Q: What does HSEsol+SOC give for the (11-20) facet of TaW2MoN4 (space group P-6m2, No. 187) (7.1 Å thin film)?
A: The calculated band gap is 0.00 eV.

Q: What does HISS give for the (11-20) surface of Ti2CSb (space group R-3m) (6.4 Å film)?
A: The calculated band gap is 0.00 eV.

Q: What does r2SCAN give for the (001) facet of Ti2Sn (space group Pnma, No. 62) (12.8 Å thin film)?
A: The calculated band gap is 0.00 eV.

Q: What does HISS give for the (100) facet of BaAu4As2 (space group C2/m, No. 12) (4.0 Å thin film)?
A: The calculated band gap is 0.00 eV.